Computed values

a-InGaZnO₄ with interstitial O, charge -2, as an oxide ion, with O bonded to Ga at 1.96 Å, Zn at 2.08 Å, In at 2.12 Å, In at 2.13 Å
functional: r²SCAN
remark: a learned potential made the glass
highest harmonic wavenumber of the defect with the host atoms frozen: 518 cm^-1
atoms-in-molecules (AIM) charge on that oxygen atom: -1.29 e

gas-phase reaction Si(CH3)3(OCH(CH2N(CH3)2)(CH3)) → CH3N(CH3)CH2CHCH2 + Si(CH3)3(OH)
functional: PBE0-D3(BJ)
magnitude of the imaginary frequency at the transition state: 1868 cm^-1
C-H bond length in the transition state (breaking bond): 1.353 Å
C-O bond length in the transition state (breaking bond): 1.972 Å
transition-state O–H distance for the bond being formed: 1.287 Å